AlInSrTeSe3 [Aem2] | DFT-PBEsol | polycrystalline shear modulus in the Voigt-Reuss-Hill approximation 16.10 GPa | polycrystalline Young's modulus (Hill) 40.80 GPa | max. Γ phonon freq. (computed cell) 363.1 cm-1 | mixing enthalpy with respect to P4/nbm SrInAlTe4 and P4/nbm SrInAlSe4 12.91 meV/atom | Poisson's ratio (Hill) 0.267 | aggregate compressional wave velocity VP 3.248 km s⁻¹
GaB4N3P2 [Imm2] | GFN1-xTB (tight binding) | polycrystalline shear modulus in the Voigt-Reuss-Hill approximation 48.34 GPa | polycrystalline Young's modulus (Hill) 132.5 GPa | Poisson's ratio (Hill) 0.370 | empirical-model Hv 7.300 GPa | aggregate compressional wave velocity VP 7.946 km s⁻¹
Pt3AgMg4Sb4 [P-43m] | DFT (r2SCAN) | polycrystalline shear modulus in the Voigt-Reuss-Hill approximation 38.28 GPa | polycrystalline Young's modulus (Hill) 100.7 GPa | max. Γ phonon freq. (computed cell) 250.6 cm-1 | Poisson's ratio (Hill) 0.315 | aggregate compressional wave velocity VP 4.127 km s⁻¹ | polycrystalline transverse sound velocity 2.143 km s⁻¹
Fe3Se4 [Fd-3m] | DFT (r2SCAN) (remark: not the ground state; doubtful) | polycrystalline shear modulus in the Voigt-Reuss-Hill approximation 22.00 GPa | polycrystalline Young's modulus (Hill) 59.72 GPa | elastic stiffness coefficient c11 92.49 GPa | elastic stiffness coefficient c12 58.52 GPa | elastic stiffness coefficient c44 26.15 GPa | Poisson's ratio (Hill) 0.357
Al2BNP2 [Cm] | PET-MAD-S 1.6 (machine-learned potential) | polycrystalline shear modulus in the Voigt-Reuss-Hill approximation 85.66 GPa | polycrystalline Young's modulus (Hill) 209.9 GPa | Poisson's ratio (Hill) 0.225 | empirical-model Hv 12.93 GPa | aggregate compressional wave velocity VP 9.277 km s⁻¹ | polycrystalline transverse sound velocity 5.526 km s⁻¹
IrNb8 [I4/mmm] | SevenNet-l3i5 (machine-learned potential) | polycrystalline shear modulus in the Voigt-Reuss-Hill approximation 23.89 GPa | polycrystalline Young's modulus (Hill) 68.92 GPa | elastic stiffness coefficient c11 253.9 GPa | elastic stiffness coefficient c12 171.5 GPa | elastic stiffness coefficient c13 175.7 GPa | elastic stiffness coefficient c33 239.7 GPa
RhTiP [F-43m] | PET-OMat-S (machine-learned potential) | polycrystalline shear modulus in the Voigt-Reuss-Hill approximation 53.01 GPa | polycrystalline Young's modulus (Hill) 143.9 GPa | elastic stiffness coefficient c11 209.2 GPa | elastic stiffness coefficient c12 148.2 GPa | elastic stiffness coefficient c44 76.73 GPa | Poisson's ratio (Hill) 0.358
SnZn3CdO6 [R3m] | SevenNet-0+D3(BJ) (machine-learned potential) | polycrystalline shear modulus in the Voigt-Reuss-Hill approximation 31.31 GPa | polycrystalline Young's modulus (Hill) 87.26 GPa | elastic stiffness coefficient c11 185.2 GPa | elastic stiffness coefficient c12 127.6 GPa | elastic stiffness coefficient c13 103.7 GPa | elastic stiffness coefficient c33 187.3 GPa
CdTa2O6 [Imm2] | MACE-MPA-0 (machine-learned potential) | polycrystalline shear modulus in the Voigt-Reuss-Hill approximation 79.23 GPa | polycrystalline Young's modulus (Hill) 205.1 GPa | Poisson's ratio (Hill) 0.294 | aggregate compressional wave velocity VP 5.854 km s⁻¹ | polycrystalline transverse sound velocity 3.161 km s⁻¹ | Debye temperature from elastic constants 443.7 K
AlGa3As2Sb2 [Pmm2] | optPBE-vdW | polycrystalline shear modulus in the Voigt-Reuss-Hill approximation 30.62 GPa | polycrystalline Young's modulus (Hill) 76.29 GPa | Poisson's ratio (Hill) 0.246 | empirical-model Hv 4.623 GPa | aggregate compressional wave velocity VP 4.345 km s⁻¹ | polycrystalline transverse sound velocity 2.523 km s⁻¹
VGaLi2O4 [I-4] | MACE-MPA-0 (machine-learned potential) | polycrystalline shear modulus in the Voigt-Reuss-Hill approximation 35.70 GPa | polycrystalline Young's modulus (Hill) 93.14 GPa | elastic stiffness coefficient c11 100.2 GPa | elastic stiffness coefficient c12 60.98 GPa | elastic stiffness coefficient c13 70.68 GPa | elastic stiffness coefficient c33 114.4 GPa
HgCd2MgS4 [P3m1] | PET-MAD-S 1.6+D3(BJ) (machine-learned potential) | polycrystalline shear modulus in the Voigt-Reuss-Hill approximation 14.83 GPa | polycrystalline Young's modulus (Hill) 41.14 GPa | elastic stiffness coefficient c11 81.46 GPa | elastic stiffness coefficient c12 53.46 GPa | elastic stiffness coefficient c13 45.95 GPa | elastic stiffness coefficient c33 91.08 GPa
CrTaNb [Imma] | MACE-MPA-0 (machine-learned potential) | polycrystalline shear modulus in the Voigt-Reuss-Hill approximation 61.17 GPa | polycrystalline Young's modulus (Hill) 166.7 GPa | Poisson's ratio (Hill) 0.362 | aggregate compressional wave velocity VP 5.069 km s⁻¹ | polycrystalline transverse sound velocity 2.354 km s⁻¹ | Debye temperature from elastic constants 311.1 K
InKFr2H2F4 [I4/mmm] | DFT-PBEsol | polycrystalline shear modulus in the Voigt-Reuss-Hill approximation 14.77 GPa | polycrystalline Young's modulus (Hill) 37.99 GPa | elastic stiffness coefficient c11 57.47 GPa | elastic stiffness coefficient c12 27.04 GPa | elastic stiffness coefficient c13 14.99 GPa
Ca3SrCl4Br4 [Cm] | DFT-PBEsol | polycrystalline shear modulus in the Voigt-Reuss-Hill approximation 12.05 GPa | polycrystalline Young's modulus (Hill) 31.18 GPa | max. Γ phonon freq. (computed cell) 227.6 cm-1 | mixing enthalpy with respect to P21/m SrClBr and P21/m CaClBr 3.668 meV/atom | Poisson's ratio (Hill) 0.293 | aggregate compressional wave velocity VP 3.562 km s⁻¹
BaMgAsCl [P4/nmm] | DFT-PBEsol | polycrystalline shear modulus in the Voigt-Reuss-Hill approximation 21.40 GPa | polycrystalline Young's modulus (Hill) 53.96 GPa | elastic stiffness coefficient c11 73.84 GPa | elastic stiffness coefficient c12 21.40 GPa | elastic stiffness coefficient c13 24.82 GPa
Pb5Ir6Ge [R32] | SevenNet-0 (machine-learned potential) | polycrystalline shear modulus in the Voigt-Reuss-Hill approximation 20.48 GPa | polycrystalline Young's modulus (Hill) 58.05 GPa | max. Γ phonon freq. (computed cell) 217.0 cm-1 | mixing enthalpy with respect to P63/mmc IrPb and P63/mmc IrGe 7.549 meV/atom | Poisson's ratio (Hill) 0.417 | aggregate compressional wave velocity VP 3.096 km s⁻¹
Zn4HgS4Se [Imm2] | PET-OMat-S (machine-learned potential) | polycrystalline shear modulus in the Voigt-Reuss-Hill approximation 27.75 GPa | polycrystalline Young's modulus (Hill) 72.36 GPa | Poisson's ratio (Hill) 0.304 | aggregate compressional wave velocity VP 4.424 km s⁻¹ | polycrystalline transverse sound velocity 2.349 km s⁻¹ | Debye temperature from elastic constants 278.5 K
CdHgZn3Se5 [R3m] | PET-OMAD-S (machine-learned potential) | polycrystalline shear modulus in the Voigt-Reuss-Hill approximation 20.75 GPa | polycrystalline Young's modulus (Hill) 55.44 GPa | elastic stiffness coefficient c11 82.30 GPa | elastic stiffness coefficient c12 43.24 GPa | elastic stiffness coefficient c13 38.57 GPa | elastic stiffness coefficient c33 102.5 GPa
KGeAs [P3m1] | DFT-PBEsol | polycrystalline shear modulus in the Voigt-Reuss-Hill approximation 20.23 GPa | polycrystalline Young's modulus (Hill) 50.73 GPa | elastic stiffness coefficient c11 75.10 GPa | elastic stiffness coefficient c12 18.60 GPa | elastic stiffness coefficient c13 19.71 GPa
Zn5Cd2STe6 [R3m] | PET-OMat-S (machine-learned potential) | polycrystalline shear modulus in the Voigt-Reuss-Hill approximation 17.44 GPa | polycrystalline Young's modulus (Hill) 45.69 GPa | elastic stiffness coefficient c11 63.75 GPa | elastic stiffness coefficient c12 28.10 GPa | elastic stiffness coefficient c13 24.13 GPa | elastic stiffness coefficient c33 81.92 GPa
GaScLi2Te4 [I-4] | DFT-PBEsol | polycrystalline shear modulus in the Voigt-Reuss-Hill approximation 6.93 GPa | polycrystalline Young's modulus (Hill) 19.15 GPa | elastic stiffness coefficient c11 32.14 GPa | elastic stiffness coefficient c12 22.07 GPa | elastic stiffness coefficient c13 24.72 GPa
CuCaF6 [R-3] | SevenNet-l3i5 (machine-learned potential) | polycrystalline shear modulus in the Voigt-Reuss-Hill approximation 10.28 GPa | polycrystalline Young's modulus (Hill) 25.15 GPa | elastic stiffness coefficient c11 25.38 GPa | elastic stiffness coefficient c12 1.09 GPa | elastic stiffness coefficient c13 14.50 GPa | elastic stiffness coefficient c33 43.22 GPa
SnPb2CaTe4 [P2/m] | PET-OMat-S (machine-learned potential) | polycrystalline shear modulus in the Voigt-Reuss-Hill approximation 20.19 GPa | polycrystalline Young's modulus (Hill) 51.86 GPa | Poisson's ratio (Hill) 0.284 | aggregate compressional wave velocity VP 3.196 km s⁻¹ | polycrystalline transverse sound velocity 1.754 km s⁻¹ | Debye temperature from elastic constants 179.2 K